Task: estimate the rev-vdW-DF2 result for the (010) surface of WP2 (Cmc21) (5.6 Å film).
Answer: DOS within ~0.2 eV of EF 0.786 states/eV per atom

Q: What does HSE06 give for a sheet of Bi2Sb2S3Te3?
A: The calculated bandgap is 1.05 eV.

Q: What does PBE give for a carbon-for-nitrogen substitution (C_N) in InTi2N (P63/mmc, #194) (25% C-doped)?
A: The DOS within ~0.4 eV of EF is 0.502 states/eV per atom.

Q: What does revPBE give for the (010) surface of Ge2STe (Cm) (4.0 Å film)?
A: The conduction band minimum below the vacuum level is 3.74 eV.

Task: estimate the PBE+D3(BJ) result for the (11-20) surface of ordered CaCl1.5Br0.5 (P-6m2, #187) (7.1 Å thick film).
Answer: conduction band minimum below the vacuum level 2.00 eV

Task: estimate the PBEsol result for the (100) surface of KAgSb2S4 (C2, #5) (13.6 Å thick film).
Answer: conduction band minimum below the vacuum level 3.51 eV

Q: What does PBE give for Ti2TaWN2 (P4mm)?
A: The DOS within ~0.2 eV of EF is 0.780 states/eV per atom.

Task: estimate the PBE result for the (100) surface of Ga3Al2AsSb4 (Imm2) (8.6 Å film) (remark: doubtful: it includes the strain energy of another functional's geometry).
Answer: surface energy γ 0.48 J/m²